DFT results

GaP, tungsten atom occupying a gallium lattice site (W$_{\mathrm{Ga}}$), charge +1, spin 1, about Td symmetry, nucleus: W with 4 P at 2.36 Å, part of the defect and with the most spin by DD-PBE0 on HSE06 geometries (remark: transition-metal guests' couplings missed their lab check; the orbital term is left out, and may be large; the isotropic part lacks core polarization) -> anisotropic ¹⁸³W hyperfine coupling constant b (A∥ = a + 2b) 0.00 MHz
ferroelectric orthorhombic HfO$_{2}$, tungsten atom occupying a hafnium lattice site (W$_{\mathrm{Hf}}$), charge -1, spin 3/2, about C1 symmetry, nucleus: W with 6 O at 2.07 to 2.23 Å, part of the defect and with the most spin by hybrid DFT (HSE06) (remark: transition-metal guests' couplings missed their lab check; the electron may be partly the host's own; the orbital term is left out, and may be large; the isotropic part lacks core polarization; in a test radical the isotropic part was over 25% off the all-electron value) -> anisotropic ¹⁸³W hyperfine coupling constant b (A∥ = a + 2b) -2.94 MHz
GaAs, tungsten atom occupying a gallium lattice site (W$_{\mathrm{Ga}}$), charge 0, spin 1/2, about D2d symmetry, nucleus: W with 4 As at 2.45 Å, part of the defect and with the most spin by PBEsol on HSE06 geometries (remark: transition-metal guests' couplings missed their lab check; the ground state is unsure; the orbital term is left out, and may be large; the isotropic part lacks core polarization) -> anisotropic ¹⁸³W hyperfine coupling constant b (A∥ = a + 2b) 19.9 MHz
ZrHfO$_{4}$ (Pc, monoclinic), tungsten atom occupying a hafnium lattice site (W$_{\mathrm{Hf}}$), polar orthorhombic phase, Hf and Zr in alternate (001) planes, charge +1, spin 1/2, about C1 symmetry, nucleus: W with 7 O at 1.93 to 2.21 Å, part of the defect and with the most spin by DD-PBE0 on HSE06 geometries (remark: transition-metal guests' couplings missed their lab check; the orbital term is left out, and may be large; the isotropic part lacks core polarization) -> anisotropic ¹⁸³W hyperfine coupling constant b (A∥ = a + 2b) -33.9 MHz
wurtzite GaN (P63mc), W on Ga's site, charge +2, spin 1/2, about Cs symmetry, nucleus: W with 4 N at 1.91 to 1.94 Å, part of the defect and with the most spin by hybrid DFT (HSE06) (remark: transition-metal guests' couplings missed their lab check; the orbital term is left out, and may be large; the isotropic part lacks core polarization; in a test radical the isotropic part was over 25% off the all-electron value) -> anisotropic ¹⁸³W hyperfine coupling constant b (A∥ = a + 2b) 28.2 MHz
diamond cubic Si (Fd-3m), W on Si's site, charge -1, spin 1/2, about D2d symmetry, nucleus: W with 4 Si at 2.41 Å, part of the defect and with the most spin by hybrid DFT (HSE06) (remark: transition-metal guests' couplings missed their lab check; the orbital term is left out, and may be large; the isotropic part lacks core polarization; in a test radical the isotropic part was over 25% off the all-electron value) -> anisotropic ¹⁸³W hyperfine coupling constant b (A∥ = a + 2b) 15.2 MHz